| Compound | Space group | System | Functional | Remark | Maximum zone-center phonon frequency (no LO-TO splitting) [cm^-1] |
|---|---|---|---|---|---|
| PbSi4C5 | I-4 | - | DFT (r2SCAN) | without LO-TO splitting | 818 |
| CoTi3 | Immm, #71 | - | DFT (PBEsol) | without LO-TO splitting | 315 |
| Ag4SiGeSe6 | Cm, #8 | - | DFT (r2SCAN) | without LO-TO splitting | 442 |
| Ga2NiRh3 | P2/m, #10 | on the lattice of Rh3PtGa2 | SevenNet-l3i5 (machine-learned potential) | without LO-TO splitting | 214 |
| GaHf3 | Pm-3n, #223 | - | DFT (r2SCAN) | without LO-TO splitting | 223 |
| GaCuSeTe | I212121, #24 | +2.4% biaxial strain in the (100) plane | DFT-LDA | without LO-TO splitting | 222 |
| RbBrF2 | P63/mmc, #194 | -2% biaxial strain in the (0001) plane | hybrid DFT (HSE06) | without LO-TO splitting | 514 |
| AgAuZr2 | P4/mmm, #123 | - | PET-OMat-S (machine-learned potential) | without LO-TO splitting | 151 |
| AlGa4As5 | I-4, #82 | - | DFT (r2SCAN) | without LO-TO splitting | 351 |
| zinc-blende BeS | F-43m | -1.5% biaxial strain in the (111) plane | DFT (r2SCAN) | without LO-TO splitting | 582 |
| HgSnS2 | R3m, #160 | - | DFT (r2SCAN) | without LO-TO splitting | 286 |
| GaCu3Ti2 | R-3m, #166 | - | DFT (PBEsol) | without LO-TO splitting | 349 |